Simulation summary

[transition-state theory on optB88-vdW//r²SCAN+rVV10] amorphous Al2O3 surface with an OH density of 7.2 nm⁻², reaction O-H* + MoCl5 → O-MoCl4* + HCl at a full inhibitor layer of octylphosphonic acid (bound by OctPO3H2 → OctPO3H2*; 4.5 per nm²), lateral cell area 1.11 nm², under 10 Pa of gas (remark: not checked against measurements; from a constrained structure, not a true saddle; one patch of a glass that a learned potential made; the reference layer relaxed to a lower form; the slab has a lower form; with estimated vibrations): log k (base 10, k in s⁻¹) for the surface reaction from the adsorbed state at 400 °C = -28.5
[transition-state theory on optB88-vdW//r²SCAN+rVV10] amorphous HfO2 with 6.7 OH per nm², reaction O-H* + HfCl4 → O-HfCl3* + HCl at a full inhibitor layer of butyl(dimethylamino)dimethylsilane (bound by SiMe2(nBu)(NMe2) + H* → SiC6H15* + C2H7N; 2.5 per nm²), 1.19 nm² cell, gas at 10 Pa (remark: not checked against measurements; from a constrained structure, not a true saddle; one patch of a glass that a learned potential made; the top may be a constrained point on the way into the layer; with estimated vibrations): log k (base 10, k in s⁻¹) for the surface reaction from the adsorbed state at 250 °C = -6.6